We ran r2SCAN on O at a vacancy of Au near Au on Al's site in AuAl in P21/m (replacing one 2e Al atom whose nearest neighbor is Au at 2.61 Å, cell with β = 92°) (remark: may depend on the cell's size) and found that its distance from the O defect atom to the nearest Au site of the perfect lattice is 1.22 Å.
When one Ar atom on free-standing monolayer 1H-MoSe2 with O in place of one Se of the upper face (at the transition state for passing through) is calculated with r²SCAN+rVV10 (remark: bonds of the sheet break open; new bonds form within the sheet), the height above the sheet's mid-plane is -0.90 Å, the lateral distance from the defect's centre is 1.30 Å, the Bader charge of Ar is -0.06 e, the shortest distance from the guest Ar to the sheet's Mo is 2.44 Å, the widening of the opening (mean in-plane move of the nearest atoms away from the guest) is 1.67 Å and the largest displacement of an atom of the sheet is 1.68 Å.
When CH3NC(CH3)NCH2 adsorbed on Ru(10-15) precovered with 17.7 Si per nm² (1.35 nm² cell) is calculated with r²SCAN+rVV10//rev-vdW-DF2 (remark: the same calculation in rev-vdW-DF2 missed its lab check on clean surfaces; an adsorbed state may be short-lived; the layer is metastable), the adsorption energy (negative if bound) is -4.08 eV and the change in adsorption energy from the clean surface (positive if weaker) is 0.04 eV.
We ran r²SCAN molecular dynamics on the recoil ejection of H2O from the surface of initially bare amorphous HfO2, then modified (added HCl: 7.5 per nm²) (kick along the outward normal to the group H2O as a whole, which has no covalent bonds to the surface and whose O lies 0.14 Å below the highest atom, 1.19 nm² cell at 0 K, one trajectory after a recoil of 0.671 eV) (remark: may be off, as the trajectory didn't conserve energy well; a learned potential made the glass) and found that its greatest force pulling the H2O back is 0.43 eV/Å, its rise of the H2O at the greatest force is 0.42 Å, its angle of its flight from the normal (as the H2O comes clear) is 16 degrees, its kinetic energy of its lateral motion (as the H2O comes clear) is 0.01 eV, its kinetic energy of its rotation and vibration (as the H2O comes clear) is 0.00 eV and its kinetic energy of the slab (as the H2O comes clear) is 0.04 eV.